Computed values

formula, system, method, remark, result
amorphous InGaZnO4 quenched at 270 K/ps, "In atom (with a share of the trapped electrons; neighbours O at 2.22, 2.32 and 2.34 Å; nearest metal Zn at 2.77 Å; 4.44 Å from the defect) at interstitial H (charge -1; as a hydroxyl; nearest metals Ga at 2.4 Å, In at 2.5 Å, Zn at 2.5 Å, In at 2.8 Å and In at 2.8 Å)", HSE06 ΔSCF on r2SCAN geometries, "not checked against measurements; a learned potential made the glass; metals trap two of the electrons, and in HSE06 such forms are almost never as stable as charge +1; includes a lasting rearrangement of the glass; without the cell's charged background, about 0.2 eV higher per unit of positive charge", ΔBE(In 3d) relative to the In mean in the defect-free film -0.25 eV
a-InGaZnO (In:Ga:Zn = 5:1:3), "In atom (with a share of the trapped electrons; neighbours O at 2.10, 2.21, 2.27, 2.30 and 2.36 Å; nearest metal In at 2.75 Å; 2.64 Å from the defect) at interstitial H (charge -1; as a hydroxyl; nearest metals Zn at 2.6 Å, In at 2.6 Å, Zn at 3.0 Å, In at 3.0 Å and In at 3.2 Å)", HSE06 ΔSCF on r2SCAN geometries, "not checked against measurements; a learned potential made the glass; it may ionize in a larger cell; metals trap two of the electrons, and in HSE06 such forms are almost never as stable as charge +1; includes a lasting rearrangement of the glass; without the cell's charged background, about 0.2 eV higher per unit of positive charge", ΔBE(In 3d) relative to the In mean in the defect-free film -0.60 eV
a-InGaZnO (In:Ga:Zn = 10:1:1), "In atom (neighbours O at 2.13, 2.16, 2.17, 2.17 and 2.64 Å; H at 1.80 Å; nearest metal In at 3.22 Å; 1.8 Å from the defect) at interstitial H (charge -1; as H on metal; nearest metals In at 1.8 Å, In at 1.8 Å, In at 3.2 Å, In at 3.3 Å and In at 3.5 Å)", LAK ΔSCF on r2SCAN geometries, "not checked against measurements; a learned potential made the glass; usually not the lowest form at this charge; includes a lasting rearrangement of the glass; without the cell's charged background, about 0.2 eV higher per unit of positive charge", ΔBE(In 3d) relative to the In mean in the defect-free film -0.01 eV
a-InGaZnO (In:Ga:Zn = 2:1:1), "In atom (with a share of the trapped electrons; neighbours O at 2.06, 2.08 and 2.18 Å; nearest metal In at 2.81 Å; 1.26 Å from the defect) at an O vacancy (charge 0; the missing O was bonded to 2 In and 2 Zn; nearest metals In at 1.3 Å, In at 1.8 Å, Zn at 2.3 Å, Zn at 2.7 Å and Ga at 3.5 Å)", LAK ΔSCF on r2SCAN geometries, not checked against measurements; a learned potential made the glass; includes a lasting rearrangement of the glass, ΔBE(In 3d) relative to the In mean in the defect-free film -0.29 eV
a-InGaZnO (In:Ga:Zn = 4:1:1), "In atom (neighbours O at 2.15, 2.15, 2.16, 2.18, 2.20 and 2.25 Å; nearest metal Ga at 3.14 Å; 2.71 Å from the defect) at interstitial H (charge +1; as a hydroxyl; nearest metals Zn at 2.2 Å, Zn at 2.3 Å, In at 2.7 Å, In at 2.7 Å and In at 2.8 Å)", r2SCAN ΔSCF, "not checked against measurements; a learned potential made the glass; includes a lasting rearrangement of the glass; without the cell's charged background, about 0.2 eV higher per unit of positive charge", ΔBE(In 3d) relative to the In mean in the defect-free film 0.14 eV
a-InGaZnO (In:Ga:Zn = 3:2:1), "In atom (neighbours O at 2.06, 2.08, 2.18 and 2.36 Å; H at 1.73 Å; nearest metal Zn at 2.93 Å; 1.73 Å from the defect) at an O vacancy holding two H (charge 0; as two H on metals; the missing O was bonded to 2 In and 1 Zn; nearest metals In at 2.0 Å, Zn at 2.3 Å, In at 2.4 Å, Ga at 2.8 Å and Ga at 3.4 Å)", HSE06 ΔSCF on r2SCAN geometries, not checked against measurements; a learned potential made the glass, ΔBE(In 3d) relative to the In mean in the defect-free film -0.14 eV
a-InGaZnO (In:Ga:Zn = 3:1:2), "In atom (with a share of the trapped electrons; neighbours O at 2.05, 2.10 and 2.23 Å; nearest metal In at 2.82 Å; 4.08 Å from the defect) at an O vacancy holding one H (charge -1; as H on metal; the missing O was bonded to 3 In and 1 Zn; nearest metals Zn at 1.7 Å, In at 2.1 Å, In at 2.4 Å, In at 2.5 Å and In at 3.5 Å)", HSE06 ΔSCF on r2SCAN geometries, "not checked against measurements; a learned potential made the glass; it may ionize in a larger cell; metals trap two of the electrons, and in HSE06 such forms are almost never as stable as charge +1; without the cell's charged background, about 0.2 eV higher per unit of positive charge", ΔBE(In 3d) relative to the In mean in the defect-free film -0.61 eV
a-InGaZnO (In:Ga:Zn = 3:1:1), "In atom (neighbours O at 2.04, 2.22, 2.23, 2.32 and 2.43 Å; H at 1.80 Å; nearest metal Ga at 2.93 Å; 1.8 Å from the defect) at an O vacancy holding one H (charge +1; as H on metal; the missing O was bonded to 2 In and 1 Zn; nearest metals In at 1.8 Å, Zn at 1.9 Å, In at 2.1 Å, In at 3.3 Å and Zn at 3.4 Å)", LAK ΔSCF on r2SCAN geometries, "not checked against measurements; a learned potential made the glass; includes a lasting rearrangement of the glass; without the cell's charged background, about 0.2 eV higher per unit of positive charge", ΔBE(In 3d) relative to the In mean in the defect-free film 0.14 eV
amorphous In2O3, "In atom (neighbours O at 2.12, 2.16, 2.17, 2.20 and 2.33 Å; H at 1.90 Å; nearest metal In at 3.21 Å; 1.9 Å from the defect) at an O vacancy holding two H (charge 0; as two H on metals; the missing O was bonded to 4 In; nearest metals In at 2.0 Å, In at 2.2 Å, In at 2.3 Å, In at 2.6 Å and In at 3.7 Å)", LAK ΔSCF on r2SCAN geometries, not checked against measurements; a learned potential made the glass, ΔBE(In 3d) relative to the In mean in the defect-free film 0.13 eV
a-InGaZnO (In:Ga:Zn = 1:3:2), "In atom (neighbours O at 2.01, 2.04, 2.06 and 2.12 Å; nearest metal Ga at 3.21 Å), melt-quench model no. 1, without defects", HSE06 ΔSCF on r2SCAN geometries, not checked against measurements; a learned potential made the glass, ΔBE(In 3d) relative to the In mean in the defect-free film 0.07 eV
a-InGaZnO (In:Ga:Zn = 4:2:3), "In atom (with a share of the trapped electrons; neighbours O at 2.11, 2.12, 2.17 and 2.20 Å; nearest metal Zn at 2.60 Å; 2.17 Å from the defect) at an O vacancy holding one H (charge -1; as H on metal; the missing O was bonded to 1 In, 1 Ga and 2 Zn; nearest metals Zn at 1.6 Å, In at 2.0 Å, In at 2.2 Å, Zn at 2.3 Å and Ga at 3.0 Å)", r2SCAN ΔSCF, "not checked against measurements; a learned potential made the glass; it may ionize in a larger cell; metals trap two of the electrons, and in HSE06 such forms are almost never as stable as charge +1; without the cell's charged background, about 0.2 eV higher per unit of positive charge", ΔBE(In 3d) relative to the In mean in the defect-free film -0.07 eV
a-In-Zn-O (cation ratio In:Zn = 2:1), "In atom (with a share of the trapped electrons; neighbours O at 2.21, 2.22, 2.25 and 2.36 Å; nearest metal Zn at 2.72 Å; 1.84 Å from the defect) at an O vacancy holding one H (charge -1; as H on metal; the missing O was bonded to 3 In and 1 Zn; nearest metals Zn at 1.8 Å, In at 1.8 Å, In at 2.2 Å, Zn at 2.9 Å and In at 3.2 Å)", HSE06 ΔSCF on r2SCAN geometries, "not checked against measurements; a learned potential made the glass; it may ionize in a larger cell; metals trap two of the electrons, and in HSE06 such forms are almost never as stable as charge +1; without the cell's charged background, about 0.2 eV higher per unit of positive charge", ΔBE(In 3d) relative to the In mean in the defect-free film -0.26 eV
a-InGaZnO (In:Ga:Zn = 5:1:6), "In atom (with a share of the trapped electrons; neighbours O at 2.16, 2.19 and 2.21 Å; nearest metal Zn at 2.64 Å; 3.49 Å from the defect) at interstitial H (charge -1; as a hydroxyl; nearest metals Zn at 2.4 Å, Zn at 2.5 Å, Zn at 2.5 Å, Ga at 2.7 Å and In at 2.8 Å)", r2SCAN ΔSCF, "not checked against measurements; a learned potential made the glass; it may ionize in a larger cell; metals trap two of the electrons, and in HSE06 such forms are almost never as stable as charge +1; includes a lasting rearrangement of the glass; without the cell's charged background, about 0.2 eV higher per unit of positive charge", ΔBE(In 3d) relative to the In mean in the defect-free film -0.45 eV
a-In-Ga-O (cation ratio In:Ga = 3:1), "In atom (with a share of the trapped electrons; neighbours O at 2.07, 2.15, 2.16 and 2.19 Å; nearest metal In at 2.87 Å; 2.19 Å from the defect) at an O vacancy (charge 0; the missing O was bonded to 4 In; nearest metals In at 1.8 Å, In at 2.2 Å, In at 2.3 Å, In at 2.4 Å and Ga at 3.6 Å)", r2SCAN ΔSCF, not checked against measurements; a learned potential made the glass, ΔBE(In 3d) relative to the In mean in the defect-free film -0.27 eV
a-In-Zn-O (cation ratio In:Zn = 1:2), "In atom (with a share of the trapped electrons; neighbours O at 2.10, 2.30 and 2.33 Å; nearest metal Zn at 2.58 Å; 3.13 Å from the defect) at interstitial H (charge -1; as a hydroxyl; nearest metals Zn at 2.3 Å, Zn at 2.4 Å, Zn at 2.5 Å, In at 2.8 Å and Zn at 3.0 Å)", HSE06 ΔSCF on r2SCAN geometries, "not checked against measurements; a learned potential made the glass; metals trap two of the electrons, and in HSE06 such forms are almost never as stable as charge +1; without the cell's charged background, about 0.2 eV higher per unit of positive charge", ΔBE(In 3d) relative to the In mean in the defect-free film -0.02 eV
a-InGaZnO (In:Ga:Zn = 1:1:2), "In atom (neighbours O at 2.08, 2.11, 2.13, 2.17, 2.21 and 2.27 Å; nearest metal Ga at 2.89 Å), melt-quench model no. 1, without defects", LAK ΔSCF on r2SCAN geometries, not checked against measurements; a learned potential made the glass, ΔBE(In 3d) relative to the In mean in the defect-free film -0.61 eV
a-In-Ga-O (cation ratio In:Ga = 2:1), "In atom (with a share of the trapped electrons; neighbours O at 2.09, 2.25, 2.35, 2.40, 2.42 and 2.46 Å; nearest metal In at 2.90 Å; 6.41 Å from the defect) at interstitial H (charge -1; as a hydroxyl; nearest metals Ga at 2.3 Å, In at 2.6 Å, Ga at 2.7 Å, In at 3.0 Å and Ga at 3.5 Å)", HSE06 ΔSCF on r2SCAN geometries, "not checked against measurements; a learned potential made the glass; it may ionize in a larger cell; metals trap two of the electrons, and in HSE06 such forms are almost never as stable as charge +1; includes a lasting rearrangement of the glass; without the cell's charged background, about 0.2 eV higher per unit of positive charge", ΔBE(In 3d) relative to the In mean in the defect-free film -0.73 eV
bilayer model 2 of a-SiO2 on top of a-InGaZnO4, In atom (bonded to 6 O at 2.07 to 2.29 Å; 2.6 Å into the amorphous InGaZnO4 from the interface) in a stack, HSE06 ΔSCF, atoms' shifts narrowly missed their lab check; one small model of the interface, In 3d core-level shift with respect to the mean binding energy in the a-InGaZnO4 interior 0.03 eV
a-In-Zn-O (cation ratio In:Zn = 1:3), "In atom (with a share of the trapped electrons; neighbours O at 2.10, 2.10, 2.11 and 2.11 Å; nearest metal Zn at 2.95 Å; 2.48 Å from the defect) at an O vacancy (charge 0; the missing O was bonded to 2 In and 2 Zn; nearest metals In at 1.7 Å, Zn at 2.3 Å, In at 2.5 Å, Zn at 2.6 Å and Zn at 3.1 Å)", LAK ΔSCF on r2SCAN geometries, not checked against measurements; a learned potential made the glass; it may ionize in a larger cell; includes a lasting rearrangement of the glass, ΔBE(In 3d) relative to the In mean in the defect-free film 0.07 eV
non-crystalline Al2O3 layer over a non-crystalline In3GaZn2O8 underlayer, In atom (bonded to 5 O at 2.05 to 2.40 Å; 3.2 Å from the defect's centre; 5.5 Å into the amorphous In3GaZn2O8 from the interface) at an O vacancy (charge +2; 2.8 Å into the amorphous In3GaZn2O8 from the interface) in a stack, r2SCAN ΔSCF on HSE06 geometries, atoms' shifts narrowly missed their lab check; one small model of the interface; includes a wider rearrangement of the stack; atoms move off their sites, In 3d core-level shift with respect to the mean binding energy in the interior of a-In3GaZn2O8 without the defect 0.49 eV
a-In-Ga-O (cation ratio In:Ga = 1:1), "In atom (neighbours O at 2.08, 2.15, 2.19, 2.21, 2.24 and 2.39 Å; nearest metal In at 3.18 Å; 3.15 Å from the defect) at interstitial H (charge +1; as a hydroxyl; nearest metals Ga at 2.3 Å, Ga at 2.3 Å, Ga at 2.5 Å, Ga at 2.9 Å and In at 3.2 Å)", r2SCAN ΔSCF, "not checked against measurements; a learned potential made the glass; without the cell's charged background, about 0.2 eV higher per unit of positive charge", ΔBE(In 3d) relative to the In mean in the defect-free film 0.00 eV
InP, "interstitial hydrogen atom, charge +1, atom: In with 1 H at 2.14 Å and 3 P at 2.50 Å, 2.1 Å from the defect", PBEsol ΔSCF on r2SCAN geometries, "such values missed their lab check, which had only other elements; one k-point can split like atoms by about 0.3 eV", ΔBE(In 3d) vs. defect-free bulk 0.78 eV
a-In-Zn-O (cation ratio In:Zn = 5:1), "In atom (with a share of the trapped electrons; neighbours O at 2.11, 2.16, 2.25, 2.34 and 2.62 Å; nearest metal In at 2.98 Å; 2.4 Å from the defect) at an O vacancy (charge 0; the missing O was bonded to 4 In; nearest metals In at 2.0 Å, In at 2.1 Å, In at 2.3 Å, In at 2.4 Å and In at 3.5 Å)", HSE06 ΔSCF on r2SCAN geometries, not checked against measurements; a learned potential made the glass; it may ionize in a larger cell, ΔBE(In 3d) relative to the In mean in the defect-free film -0.60 eV
a-InGaZnO (In:Ga:Zn = 2:1:2), "In atom (with a share of the trapped electrons; neighbours O at 2.16, 2.20, 2.25, 2.27 and 2.28 Å; nearest metal Ga at 2.98 Å; 1.94 Å from the defect) at an O vacancy (charge 0; the missing O was bonded to 2 In and 2 Zn; nearest metals Zn at 1.6 Å, Zn at 1.7 Å, In at 1.9 Å, In at 2.6 Å and Ga at 3.4 Å)", HSE06 ΔSCF on r2SCAN geometries, not checked against measurements; a learned potential made the glass, ΔBE(In 3d) relative to the In mean in the defect-free film -0.20 eV